Rb₃NbO₄ in I4/mmm / HSE06 / formation energy from the elements -1.56 eV/atom
ZrAu₂Zn in P4/mmm / r²SCAN / formation energy from the elements -0.45 eV/atom
HfCoGe in P4/nmm / PBEsol / formation energy from the elements -0.70 eV/atom
Ti₆N in Cmmm / PBEsol / formation energy from the elements -0.60 eV/atom
NbSi in Cmcm / LDA / formation energy from the elements -0.63 eV/atom
Zn₃Al₂Te₆ in R3 / r²SCAN / formation energy from the elements -0.56 eV/atom
Fr₂Li₂Hg₂TeSe₃ in C2 / r2SCAN+D3(BJ) (remark: doubtful: it includes the strain energy of another functional's geometry) / formation energy from the elements -1.00 eV/atom
CaPtAu2 in P4/mmm / BLYP / formation energy from the elements -0.68 eV/atom